DFT results

We ran r2SCAN+U on the (100) surface of CuGa₅O₈ [F-43m] and found that its electron work function is 4.28 eV.

When the (21-30) surface of AlGdNi [P-62m] is calculated with r2SCAN, the specific surface energy is 1.44 J m⁻².

We ran r2SCAN on CuMg₂ [Fddd] and found that its density ρ is 3.50 g/cc, its energy relative to the most stable decomposition products is -32 meV per atom, its atomisation energy per atom is 2.53 eV per atom and its total DOS at the Fermi energy is 0.28 per eV per atom.

When C₃InZr₄ [P6₃/mmc] is calculated with r2SCAN, the current spin polarization (I_maj − I_min)/(I_maj + I_min) is 0.00 %, the lowest plasma frequency ωp along any direction is 1.51 eV, the plasma frequency maximized over polarization directions is 3.59 eV, the ρ × λ is 27.8 10⁻¹⁶ Ω m², the product of bulk resistivity and mean free path along the most favourable axis is 20.6 10⁻¹⁶ Ω m² and the ρ × λ (worst-case axis) is 92.6 10⁻¹⁶ Ω m².